DFT results

When CuGa2AsSe2 [I-4m2] is calculated with r2SCAN, the K0 is 70 GPa.

We ran r2SCAN+rVV10 on the (10-11) BaMg2P2 surface [P-3m1] and found that its surface energy σ is 0.64 J/m2.

We ran r2SCAN on Si2Se [Cmcm] and found that its magnetic moment is 0.00 μB per atom.

When Mg5Pd6Bi [Cmmm] is calculated with r2SCAN, the theoretical density is 8.08 g cm⁻³, the cohesive energy per atom is 3.57 eV per atom and the electronic density of states at the Fermi level N(EF) is 0.35 per eV per atom.